DFT-PBE predicts that cubic CdSe [F-43m] has a lattice constant a of 6.202 Å, a density of 5.329 g/cm³, a mean distance to the nearest neighbour of 2.686 Å and a shortest distance between two atoms of 2.686 Å. As measured, it has a = 6.05 Å (β (cubic)) and a density of 5.66 g/cm³ (zinc blende).